DFT results

crystal, symmetry, method, electronic specific heat coefficient γ calculated with r2SCAN [mJ/(mol K²)]
AlPa2C2, #139, r2SCAN with the coupling to phonons, 10.97